Computed values

Q: What does HSE06 on r2SCAN+rVV10 geometries give for (Mg, Ti) co-doped layered hexagonal AlN with 16.7% Mg and 16.7% Ti on the cation sites, layers held flat (wz (0001) in-plane lattice, ε$_{∥}$ = -3%, 1 SQS, Al$_{32}$Mg$_{8}$Ti$_{8}$N$_{48}$) (remark: not checked against measurements)?
A: The energy above the wurtzite film is 494.7 meV per formula unit.

Q: What does r2SCAN+rVV10 give for (Ca, Si) co-doped layered hexagonal GaN with 16.7% Ca and 16.7% Si on the cation sites, layers held flat (wz (0001) in-plane lattice, ε$_{∥}$ = 0%, 1 SQS, Ga$_{32}$Ca$_{8}$Si$_{8}$N$_{48}$) (remark: not checked against measurements)?
A: The energy above the wurtzite film is 502.4 meV per formula unit.

Task: estimate the DFT (LDA) result for beryllium-doped ZnO, hexagonal BN-like polymorph with planarity enforced, 25% cation-site doping (wz (0001) in-plane lattice, ε$_{∥}$ = +2%, 1 SQS, Zn$_{36}$Be$_{12}$O$_{48}$) (remark: not checked against measurements).
Answer: energy above the wurtzite film 198.0 meV per formula unit